Simulation summary

Y on Al's site next to interstitial O in alpha-Al2O3 (R-3c) (charge +1, spin 1/2, about C1 symmetry, nucleus: Al with 6 O at 1.79 to 2.09 Å, 2.71 Å from the atom with the most spin) was studied in DD-PBE0 on HSE06 geometries (remark: the isotropic part lacks core polarization), where its ²⁷Al isotropic hyperfine coupling constant equals 0.87 MHz and its b(²⁷Al) = (A∥ − A_iso)/2 equals 1.40 MHz.

Hf_Al–C_N in wurtzite aluminum nitride (charge +1, spin 1/2, about C3v symmetry, nucleus: Al with 4 N at 1.89 Å, 4.26 Å from the atom with the most spin, mean of 6 alike) was studied in DD-PBE0 on HSE06 geometries (remark: the isotropic part lacks core polarization), where its ²⁷Al isotropic hyperfine coupling constant equals 0.01 MHz and its b(²⁷Al) = (A∥ − A_iso)/2 equals 0.56 MHz.